Calculated properties

[r2SCAN with independent particles and r2SCANh's gap, at long wavelengths] AlSbTeZn in R3m, gap: own, wavelength: 589, thickness: 500: long-wave refractive index by independent particles = 2.893, long-wave birefringence by independent particles = 0.030